Computed values

We ran DFT (PBEsol) on orthorhombic perovskite rubidium niobate and found that its magnetic moment is 0.00 Bohr magnetons per atom.
We ran DFT (PBE) on TlGeCl3 (R-3) and found that its magnetic moment is 0.00 Bohr magnetons per atom.
We ran r2SCAN+rVV10 on RbCaAg2Te4 (I4mm) and found that its magnetic moment is 0.00 Bohr magnetons per atom.
We ran r2SCAN+rVV10 on NiSe6Br2 (P-1) and found that its magnetic moment is 0.00 Bohr magnetons per atom.
When FeIr4Zn3 (Im-3m) is calculated with r2SCAN meta-GGA, the magnetic moment is 0.00 Bohr magnetons per atom.
We ran r2SCAN meta-GGA on NaTlBi2Se4 (R-3m) and found that its magnetic moment is 0.00 Bohr magnetons per atom.
We ran r2SCAN meta-GGA on Yb2O2(CN2) (P-3m1) (remark: the magnetic order is undecided) and found that its magnetic moment is 0.29 Bohr magnetons per atom.
When CaRh6Sb4 (P-6m2) is calculated with r2SCAN meta-GGA, the magnetic moment is 0.00 Bohr magnetons per atom.
When AcIr (Pnma) is calculated with r2SCAN meta-GGA, the magnetic moment is 0.00 Bohr magnetons per atom.
We ran DFT (PBEsol) on RbLi2AcF6 (P4/mmm) and found that its magnetic moment is 0.00 Bohr magnetons per atom.
When ZnGa2As2PH3S (Cmc2_1) is calculated with HSE06 hybrid DFT, the magnetic moment is 0.00 Bohr magnetons per atom.
When CaBeAl3 (I4mm) is calculated with r2SCAN meta-GGA, the magnetic moment is 0.00 Bohr magnetons per atom.